Calculated properties

r²SCAN and r²SCAN+rVV10 gives GeSr4Te5 (space group I4) (remark: signs depend on the cell's orientation) a Pockels tensor component r51 of -11.4 pm/V, a Pockels tensor component r33 of -6.22 pm/V, a Pockels tensor component r13 of -1.44 pm/V and a Pockels tensor component r41 of 1.13 pm/V.
DFT-r2SCAN predicts that Ag2O4SiZn (space group Pc) (remark: signs depend on the cell's orientation) has a Pockels tensor component r11 of 5.80 pm/V, a Pockels tensor component r31 of -2.55 pm/V, a Pockels tensor component r53 of -1.83 pm/V, a Pockels tensor component r33 of -0.58 pm/V, a Pockels tensor component r23 of -0.51 pm/V and a Pockels tensor component r13 of -0.49 pm/V.
DFT-r2SCAN predicts that As4BeGe2Zn (space group I-4) (remark: signs depend on the cell's orientation) has a Pockels tensor component r63 of -2.22 pm/V, a Pockels tensor component r41 of -2.19 pm/V, a Pockels tensor component r51 of 0.37 pm/V and a Pockels tensor component r13 of 0.31 pm/V.
DFT-r2SCAN predicts that gallium metaphosphate (GaP3O9) (space group Cc) (remark: signs depend on the cell's orientation) has a Pockels tensor component r13 of -0.10 pm/V, a Pockels tensor component r62 of 0.07 pm/V, a Pockels tensor component r53 of -0.05 pm/V and a Pockels tensor component r31 of 0.05 pm/V.
r²SCAN and r²SCAN+rVV10 predicts that CdAs2 (space group I4122) (remark: signs depend on the cell's orientation) has a Pockels tensor component r41 of -0.41 pm/V.
DFT-r2SCAN predicts that the copper tin phosphide Cu4SnP10 (space group R3m) (remark: signs depend on the cell's orientation) has a Pockels tensor component r13 of -2.00 pm/V, a Pockels tensor component r22 of -1.57 pm/V, a Pockels tensor component r51 of -1.39 pm/V and a Pockels tensor component r33 of -0.82 pm/V.
DFT-r2SCAN predicts that BeGeN2 (space group Pna21) (remark: signs depend on the cell's orientation) has a Pockels tensor component r33 of 0.63 pm/V, a Pockels tensor component r13 of -0.22 pm/V, a Pockels tensor component r23 of -0.16 pm/V, a Pockels tensor component r42 of -0.03 pm/V and a Pockels tensor component r51 of 0.02 pm/V.
DFT-r2SCAN predicts that the calcium titanium oxide Ca3Ti2O7 (space group Cmc21) (remark: signs depend on the cell's orientation) has a Pockels tensor component r33 of 33.9 pm/V, a Pockels tensor component r23 of 17.4 pm/V, a Pockels tensor component r42 of 17.1 pm/V, a Pockels tensor component r13 of 9.49 pm/V and a Pockels tensor component r51 of 1.66 pm/V.